According to r2SCAN, Pt₈Cu₂Sn (C2/m, No. 12) has a number of 5p electrons per tin atom in filled states of 2.6 and a centre of gravity of the occupied Sn 5p states with respect to the Fermi energy of -5.25 eV. According to r2SCAN+rVV10, P₂TeO₆F₂ (P3̄, No. 147) has a slope of Eg versus pressure of 31.6 meV/GPa, a theoretical hydrostatic deformation potential of the gap (dE_g/dlnV) of -0.77 eV, a theoretical dE_g^dir/d ln V of -0.77 eV and a K of 24.2 GPa. According to r2SCAN, MgAu₇ (I4/mmm, No. 139) has an average Bader volume of Mg of 5.5 Å3 and an average Bader volume of Au of 19.1 Å3. According to r2SCAN+rVV10, KUI₆ (C2/m, No. 12) has an intralayer electron effective mass of 7.2 mₑ, a density of states effective mass for electrons of 9.1 mₑ, an effective density of states in the conduction band at 300 K of 6.9e+20 cm^-3, an energy difference from the first conduction band to the next with the same spin of 0.00 eV, a mh* of 1.3 mₑ and an in-plane hole effective mass of 2.1 mₑ. According to HSE06, NaCe2Se4 (I-42d) has a largest absolute integrated magnetization in any Ce atomic sphere of 0.89 μ_B and a largest absolute integrated magnetization in any Se atomic sphere of 0.12 μ_B. At the r2SCAN level, ZrCuZn (P-6m2) shows an average Bader volume of Zr of 15.0 Å3, an average Bader volume of Cu of 16.3 Å3 and an average Bader volume of Zn of 16.3 Å3. At the r2SCAN level, SrRh₃B₂ (P6/mmm, No. 191) shows a shortest Rh–B bond length of 2.19 angstrom and a shortest Sr–Sr distance of 2.93 angstrom. At the r2SCAN level, La₂AuAl₃ (Fmmm, No. 69) shows a volume per atom of 24.9 A^3/atom.